Computed values

r2SCAN+D3(BJ) gives K4InCl5 in I4/m an electron band mass of 0.64 m0.

DFT-HSE06 gives a (001) slab of PdIn (~10 Å thick, outermost In replaced by Cd) a D(E) averaged from about 0.2 eV below to about 0.2 eV above E_F of 0.281 states/eV per atom.

DFT-PBEsol gives Ni substituting for Ta in alpha-Ta2C in P-3m1 (1 in 18) a substitution energy of 2.57 eV.

DFT-HSE06 predicts that the (101) surface of Ti3GaC in P4/mbm (11.8 Å film) (remark: doubtful: it includes the strain energy of another functional's geometry) has a surface energy per unit area of 2.67 J/m².

PBEsol+DMFT gives a two-dimensional (2D) nanosheet of monoclinic Ta2CrSe6 in C2/m (2-layer-thick film) a largest local d moment surviving at long times in the paramagnet of 2.941 μB and a largest instantaneous d-shell moment m_inst of 3.235 μB.

DFT-PBEsol predicts that a neutral As(Nb) center in tetragonal BaNbAs in P4/nmm (calculated in a cell of 24 atoms) has a D(E) averaged from about 0.4 eV below to about 0.4 eV above E_F of 0.565 states/eV per atom.

r2SCAN+SOC gives the (10-10) surface of LaAu2AgAl2 in P-3m1 (11.5 Å film) an E_vac − E_F of 4.37 eV.

DFT-HSE06 gives the (100) surface of BaBiS2F in P4/nmm (10.5 Å film) a surface energy per unit area of 0.50 J/m².

HSEsol predicts that a (010) slab of orthorhombic Ba3Ga2Ge2 in Immm (thickness t = 10.0 Å) has an E_vac − E_F of 2.85 eV.

MACE-MPA-0 (machine-learned potential) predicts that SrCuNiF6 in C2 has an arithmetic mean of the Voigt and Reuss shear moduli of 24.56 GPa, an E_Hill of 64.24 GPa, a ν_VRH of 0.308, a longitudinal sound speed in the polycrystalline material of 4.659 km/s, a transverse wave speed c_T in a polycrystalline solid of 2.456 km/s and a Debye temperature (elastic) of 333.9 K.

TASK gives a (100) slab of monoclinic HfWS4 in P2_1 (thickness t = 11.3 Å) an ionisation energy of 4.83 eV.

DFT-PBEsol gives a neutral V(Ga) center (site 1 of 4) in tetragonal Ce2NiGa10 in I4/mmm (calculated in a cell of 26 atoms) an average outward movement of the atoms coordinating the defect site of -0.367 Å and a largest host-atom relaxation distance of 0.374 Å.

SOGGA11 gives a neutral Cu(Ag) center (site 2 of 3) in tetragonal Ag6Cu in I4/mmm (35-atom supercell, Cu-rich conditions) (remark: doubtful: it includes the strain energy of another functional's geometry) a formation energy of 0.14 eV.

optB86b-vdW predicts that a (110) slab of orthorhombic La3Pd in Cmcm (thickness t = 11.0 Å) has a calculated band gap of 0.00 eV.

r2SCAN+D3(BJ) gives Zn substituting for Ga in In3GaSe4 in P3m1 (1 in 4) (remark: doubtful: the moment doesn't fit the electron count, so bands are partly filled on this k-mesh) a net spin magnetic moment per cell of 0.556 μB and a largest single-site spin moment (m_max) of 0.038 μB.

DFT-r2SCAN gives monoclinic HfTi2Sb in P2_1/m a D(E) averaged from about 0.4 eV below to about 0.4 eV above E_F of 0.749 states/eV per atom.

optB86b-vdW predicts that a (10-11) slab of rhombohedral potassium tantalum oxide in R-3 (thickness t = 13.6 Å) has an ionisation energy of 5.92 eV.

MGGAC gives a (110) slab of cubic Cs2KIrH6 in Fm-3m (thickness t = 6.2 Å) an ionisation energy of 3.16 eV.

DFT-r2SCAN predicts that a vanadium-on-titanium substitution in tetragonal Ti2PtNiCu2Al2 in P-4m2 (1/8 substitution) has a substitution energy of 1.00 eV.

DFT-r2SCAN gives stannite Cu2HgSiTe4 in I-42m a calculated E_g (direct) of 0.349 eV.

r2SCAN+SOC predicts that a Cd(Ag) center in monoclinic AgIBr2 in C2/m (1/8 substitution) (remark: doubtful: it includes the strain energy of another functional's geometry) has a substitution energy of -0.74 eV.

optB88-vdW predicts that an Ag(Sb) center in chalcostibite copper antimony disulphide (1/8 substitution) (remark: doubtful: it includes the strain energy of another functional's geometry) has a substitution energy of 0.73 eV.

DFT-HSE06 predicts that a Hf(Nb) center (site 4 of 4) in orthorhombic Ta3Nb4N7 in Amm2 (Hf doping level: 12.5%) has a D(E) averaged from about 0.4 eV below to about 0.4 eV above E_F of 0.155 states/eV per atom.

DFT-HSE06 predicts that monoclinic Na5NpO6 in C2/m has a calculated largest gap near E_F of 3.292 eV and a calculated occupied-unoccupied gap of 3.292 eV.

DFT-HSE06 gives a (0001) slab of hexagonal Ba3AlN3 in P6_3/m (thickness t = 11.1 Å) an ionisation energy of 3.15 eV.

DFT-PBEsol gives triclinic HfTi4N in P-1 a D(E) averaged from about 0.4 eV below to about 0.4 eV above E_F of 0.939 states/eV per atom.

DFT-HSE06 predicts that a (10-10) slab of Ti2InN MAX phase (thickness t = 13.2 Å) has a D(E) averaged from about 0.2 eV below to about 0.2 eV above E_F of 0.487 states/eV per atom.

HISS predicts that a (10-10) slab of hexagonal LaPt2Ga in P6_3/mmc (thickness t = 15.2 Å) has a D(E) averaged from about 0.2 eV below to about 0.2 eV above E_F of 0.436 states/eV per atom.

WC predicts that tetragonal Fe2PtB2 in P4/mbm has a total magnetic moment per atom of 0.83 μ_B/atom.

DFT-PBEsol predicts that cubic Cr6GaGe in Pm-3 has a cell volume per atom of 11.6 A^3/atom.

DFT-PBEsol predicts that a (101) slab of tetragonal K2SCl4Br2 in I4/m (thickness t = 11.3 Å) has an E_vac − E_CBM of 4.37 eV.

r2SCAN+D3(BJ)-ATM gives tetragonal HfMoN in P4/nmm a cell volume per atom of 13.1 A^3/atom.